When the reaction [C2H5O]* + HfCl4 → Cl* + [C2H5O]HfCl3 at a full inhibitor layer of ethanol (bound by EtOH + OH* → C2H5O* + H2O; 5.4 per nm²) on a-Al2O3 with a surface OH coverage of 7.2 per nm² (in-plane cell area 1.11 nm², pressure of the gas 10 Pa) is calculated with transition-state theory on optB88-vdW//r2SCAN+rVV10 (remark: not checked against measurements; from a constrained structure, not a true saddle; one patch of a glass that a learned potential made; the slab has a lower form; with estimated vibrations), the Arrhenius activation energy of the reaction from the adsorbed state at 250 °C is 0.49 eV, the common logarithm of the forward reaction rate coefficient (per second, from the adsorbed state) at 250 °C is 8.4 and the log10 of the probability of reaction per gas-surface collision at 250 °C is -0.3.